First-principles data

When Ga,F-codoped polar orthorhombic ZrO2 (Pca2₁) with Ga on 12.5% of cation sites and F on 6.25% of anion sites (stress-free, one quasi-random Zr28Ga4O60F4 cell, single domain, axis 1 the long one and 3 along the polarization as counted from fluorite) is calculated with DFT (PBEsol) (remark: not checked against measurements; uncertain, as one strain is very soft; functionals disagree widely), the piezoelectric charge coefficient (d33) is -0.9 pm/V.
When the vacancy–lithium complex (V_In–Li_Zn) in InGaZnO4 in P2/m, monoclinic (with its cations ordered, on the In site with 6 O neighbours at a mean 2.19 Å, net spin 2 μB at charge 0 and 1 μB at charge -1) is calculated with hybrid DFT (HSE06) (remark: the same atoms are lower as another defect; such energies were too low in their lab check), the vertical PL energy, conduction band electron captured by the defect at q = 0 is 0.77 eV and the vertical photoionization energy for hole emission from charge state 0 is 2.24 eV.